Calculated properties

1. hexagonal ordered VSe₀.₂₅S₀.₇₅ in P6̄m2: r2SCAN meta-GGA net magnetization 0.00 μ_B/atom
2. monoclinic CoMoO(PO₄) in C2/c: r2SCAN+U ρ 4.68 g/cm³, energy above the convex hull of competing phases 9 meV per atom